First-principles data

(111) face of bare nickel, ordered monolayer of the phosphonic acid C11H26NO3P (R-PO(OH)2 → RPO3H* + ½ H2, R = 11-aminoundecyl), 4.81 molecules/nm², 1 per cell by rev-vdW-DF2 (remark: not checked against measurements; uncertain by about 0.2 μB) → change in the ferromagnetic slab's spin moment on coating 0.2 μB per molecule